compound	symmetry	system	method	remark	result
tetragonal CoFeCeP<sub>2</sub>	I-4m2, #119	-	PBEsol	-	mean nearest-neighbour (NN) spacing 2.347 Å
Al2NP	P3m1	+0.5% biaxial strain in the (0001) plane	r2SCANh	-	theoretical E<sub>g</sub>^dir 0.801 eV
CsKPdH2	I4mm	-	r2SCAN	-	electron effective mass m* 0.41 mₑ
cubic PdLi<sub>2</sub>H<sub>6</sub>	Fm-3m, #225	-	RPA@r2SCAN	-	formation energy per atom -0.16 eV atom⁻¹
rhombohedral AuCuBa<sub>2</sub>	R3m, #160	-	r2SCAN+SOC	-	volume 38.2 Å³ per atom
Ta3Nb5Pt2	Amm2	-	PET-MAD-S 1.6 (machine-learned potential)	-	Voigt–Reuss–Hill shear modulus 53.60 GPa; polycrystalline Young's modulus (Hill) 144.3 GPa; highest Γ-point phonon frequency of the simulation cell 223.0 1/cm; Ta<sub>4</sub>Pt–Nb<sub>4</sub>Pt mixing energy (Fmmm endmembers as reference) -5.032 meV per atom; ν<sub>H</sub> 0.346; polycrystalline longitudinal elastic wave velocity v<sub>l</sub> 4.143 km s⁻¹
Ag2CdPbS2Se2	Fmm2	-	SevenNet-l3i5 (machine-learned potential)	-	Voigt–Reuss–Hill shear modulus 11.17 GPa; polycrystalline Young's modulus (Hill) 30.94 GPa; ν<sub>H</sub> 0.385; polycrystalline longitudinal elastic wave velocity v<sub>l</sub> 3.248 km s⁻¹; polycrystalline transverse sound velocity 1.407 km s⁻¹; Debye temperature (elastic) 156.1 K
In2Sc3P3N2	C2/m	-	PBEsol	-	volume 16.7 Å³ per atom
tetragonal Cu<sub>4</sub>Ni<sub>2</sub>Y	I4/mmm, #139	-	HISS	-	density of states within about 0.2 eV of the Fermi energy 0.312 states/eV per atom
tetragonal PdRh<sub>2</sub>Sb	I4/mmm, #139	-	HSE06	-	density of states within about 0.2 eV of the Fermi energy 0.627 states/eV per atom; ⟨v<sub>F</sub>⟩ 5.077 10⁵ m/s
monoclinic AlIn<sub>3</sub>N<sub>2</sub>Sb<sub>2</sub>	Cm, #8	-	PET-OMAD-S (machine-learned potential)	-	Debye temperature (elastic) 236.7 K
orthorhombic Ni<sub>4</sub>PtMn<sub>3</sub>Fe	Imm2, #44	-	MACE-MPA-0 (machine-learned potential)	not the ground state	Voigt–Reuss–Hill shear modulus 76.59 GPa; polycrystalline Young's modulus (Hill) 193.4 GPa; highest Γ-point phonon frequency of the simulation cell 236.6 1/cm; FePt<sub>4</sub>Ni<sub>4</sub>–FeMn<sub>4</sub>Ni<sub>4</sub> mixing energy (I4/mmm endmembers as reference) -44.03 meV per atom; ν<sub>H</sub> 0.263; polycrystalline longitudinal elastic wave velocity v<sub>l</sub> 4.953 km s⁻¹
monoclinic PtSrBaCl	P2<sub>1</sub>/m, #11	-	MACE-MPA-0 (machine-learned potential)	-	K<sub>0</sub> 24 GPa
monoclinic CuAu<sub>2</sub>FrTe<sub>2</sub>	C2/m, #12	-	r2SCAN	-	volume 35.4 Å³ per atom
La3H3I2ClBr3	Cm	-	r2SCAN+D3(BJ)	without LO-TO splitting	highest-frequency Γ mode without LO–TO splitting 1049 1/cm
orthorhombic AlY<sub>2</sub>Mg	Immm, #71	-	PET-OMat-S (machine-learned potential)	-	volume 24.9 Å³ per atom
beta-SrCN2	R-3m	at 2 GPa	PBEsol	without LO-TO splitting	highest-frequency Γ mode without LO–TO splitting 2064 1/cm
tetragonal MnCuAs	P4/nmm, #129	-2% biaxial strain parallel to (001)	PBEsol+DMFT	not the ground state	largest lasting magnetic moment of any d shell in the paramagnetic regime 2.685 μ_B; maximum equal-time d-shell moment 3.044 μ_B
trigonal AlLiRb<sub>2</sub>F<sub>6</sub>	P-3m1, #164	-3% biaxial (11-20) strain at constant perpendicular cell length	MGGAC	-	theoretical bandgap 8.97 eV
SbPO4	Cmcm	-	HSE06	-	theoretical bandgap 5.00 eV
Rb2PdH6	Fm-3m	-	LDA	-	electron effective mass m* 0.68 mₑ
orthorhombic Cd<sub>3</sub>MgS<sub>2</sub>Te<sub>2</sub>	Fmm2, #42	-	HLE16	-	mean clamped-ion dielectric constant 4.861; isotropically averaged refractive index n(λ → ∞) 2.205
cubic NbAlBa<sub>2</sub>O<sub>6</sub>	Fm-3m, #225	uniaxial strain ∥ [111]: +3%	r2SCAN	-	volume 12.9 Å³ per atom
In2TeS4	I4/m	-	r2SCAN	-	volume 26.7 Å³ per atom
orthorhombic WFeB<sub>4</sub>	Immm, #71	-	HSE06	-	theoretical bandgap 0.00 eV
orthorhombic Na<sub>6</sub>K<sub>3</sub>As<sub>2</sub>P	Immm, #71	+3% biaxial (010) strain at constant perpendicular cell length	HSE06	-	softest optical mode frequency at q = 0 (negative if unstable) 33.12 1/cm
cubic Fe<sub>4</sub>ZrMg	F-43m, #216	-	PBEsol+SOC	-	density of states within about 0.2 eV of the Fermi energy 0.963 states/eV per atom; largest on-site spin moment 1.808 μ_B; largest magnitude of the atomic orbital moment μ<sub>L</sub> 0.052 μ_B
tetragonal Ag<sub>2</sub>CuCoPb<sub>4</sub>N<sub>2</sub>	I4/mmm, #139	-	HISS	-	volume 20.4 Å³ per atom
AcLuTe3	Cmcm	-	HSE06	-	formation energy per atom -1.75 eV atom⁻¹
cubic TiGe	P2<sub>1</sub>3, #198	-	BEEF-vdW	-	density of states within about 0.2 eV of the Fermi energy 1.015 states/eV per atom
orthorhombic Zr<sub>3</sub>Li	Pmmn, #59	-	HSE06	-	density of states within about 0.2 eV of the Fermi energy 0.794 states/eV per atom
tetragonal Al<sub>3</sub>NAs<sub>2</sub>	I-4m2, #119	uniaxial strain ∥ [110]: +0.75%	AM05	-	volume 17.7 Å³ per atom